First-principles data

When trigonal cobalt ditelluride (CoTe2) (P-3m1) is calculated with DFT (LDA) (remark: doubtful), the mean Fermi speed is 6.091 10⁵ m/s.